Computed values

Crystal & Symmetry & Case & Functional & Migration barrier for F by vacancies, by a learned potential [eV] & Migration barrier for F by vacancies in all three directions, by a learned potential [eV] \\
\hline
tetragonal SrCaF$_4$ & P4/mmm, #123 & ion: F, by: vacancy & the learned potential PET-MAD (on structures that it relaxed and DFT didn't) & 0.17 & 0.47 \\